Calculated properties

HSE06 gives Co7Ge3Si (P-6m2) a net moment of 0.91 μB/atom. HISS predicts that titanium(IV) carbide (P-6m2) (remark: doubtful: the cell is unstable against strain in DFT) has an elastic constant C11 of 462.1 GPa, an elastic constant C12 of 110.7 GPa, an elastic constant C13 of 149.4 GPa, an elastic constant C33 of 540.9 GPa and an elastic constant C44 of -113.0 GPa. HSE06 gives In3PAsSb (Pm) (uniaxial [100] strain of -1.2%) a calculated smallest direct gap of 0.234 eV. HSE06 predicts that dolomite-type MgCdC2O6 (R-3) (uniaxial [11-20] strain of -4.5%) (remark: doubtful) has a mean electron mass of 0.97 m_e. r2SCAN-L predicts that CdY2GaO (P4/mmm) has a density of states within about 0.2 eV of the Fermi level of 0.459 states/eV per atom. SevenNet-0 (machine-learned potential) gives Pb6SnO8 (Fm-3m) a lowest optical phonon at the zone centre (negative if imaginary) of -197.3 cm⁻¹. r2SCAN predicts that AgCu2Cl4 (P-42m) (2 GPa) (remark: doubtful: the average over energy may be far from the value at the Fermi level itself, and can even change the other way) has a density of states within about 0.2 eV of the Fermi level of 1.017 states/eV per atom. r2SCAN predicts that MnPt2Sn (Fm-3m) has a density of states within about 0.2 eV of the Fermi level of 0.399 states/eV per atom, a mean Fermi velocity of 8.408 10⁵ m/s, a spin polarisation near the Fermi level of -10.40 % and a largest spin moment on one atom of 4.127 μB.